Simulation summary

We ran r2SCAN on the (100) surface of Pb3TiO5 (space group P21) and found that its specific surface energy is 0.38 J m⁻².
We ran r²SCAN+U on the (010) MnMoO4 surface (space group P-1) and found that its specific surface energy is 0.26 J m⁻².
We ran r2SCAN on the (310) As12Rh4Sr surface (space group Im-3) and found that its specific surface energy is 0.82 J m⁻².
When the (01-12) surface of Sc2RuZn3 (space group R-3m) is calculated with r2SCAN, the specific surface energy is 1.63 J m⁻².
When the (012) C6N4 surface (space group P21/c) is calculated with r²SCAN+rVV10, the specific surface energy is 0.15 J m⁻².
We ran r2SCAN on the (001) ReSeTe surface (space group P-1) and found that its specific surface energy is 0.04 J m⁻².
When the (110) RuTa3W surface (space group Cmcm) is calculated with r2SCAN, the specific surface energy is 3.24 J m⁻².
When the (211) Th3P4-type N4Zr3 surface is calculated with r2SCAN (remark: may be polar), the specific surface energy is 2.08 J m⁻².
We ran r2SCAN on the (110) O3SrZr surface (space group Cmcm) and found that its specific surface energy is 1.32 J m⁻².
When the (10-10) EuPr surface (space group P-6m2) is calculated with r2SCAN, the specific surface energy is 0.71 J m⁻².
When the (201) Si2Ti3 surface (space group P4/mbm) is calculated with r2SCAN, the specific surface energy is 2.16 J m⁻².
When the (01-1) Ba3O11Te4 surface (space group P-1) is calculated with r²SCAN+rVV10, the specific surface energy is 0.46 J m⁻².
We ran r2SCAN on the (001) GeS4Sr2 surface (space group Ama2) and found that its specific surface energy is 0.48 J m⁻².
We ran r2SCAN on the (112) Ag16Ge8Mg7O32Zn surface (space group I-4) and found that its specific surface energy is 0.94 J m⁻².
We ran r2SCAN on the (30-1) Ge5Pt2 surface (space group C2/c) and found that its specific surface energy is 0.73 J m⁻².
We ran r²SCAN+U+rVV10 on the (01-12) MoO6V3 surface (space group R3) and found that its specific surface energy is 1.63 J m⁻².
We ran r2SCAN on the (110) B3Ba3BrO9Pb2 surface (space group C2221) and found that its specific surface energy is 0.56 J m⁻².
We ran r2SCAN on the (11-20) C40 Si2V surface (space group P6422) and found that its specific surface energy is 2.22 J m⁻².
We ran r2SCAN on the (0001) Pb3Zr5 surface (space group P63/mcm) and found that its specific surface energy is 1.36 J m⁻².
We ran r2SCAN on the (310) Ga2MgTb2 surface (space group P4/mbm) and found that its specific surface energy is 1.27 J m⁻².
When the (10-1) Bi3S6Te surface (space group P21/m) is calculated with LDA, the specific surface energy is 0.36 J m⁻².
We ran r2SCAN on the (321) Fe7Os surface (space group Im-3m) and found that its specific surface energy is 2.73 J m⁻².
When the (013) surface of MgAlSi (space group Pnma) is calculated with PBEsol, the specific surface energy is 0.85 J m⁻².
When the (100) As4GeS8 surface (space group F-43m) is calculated with r²SCAN+rVV10, the specific surface energy is 0.24 J m⁻².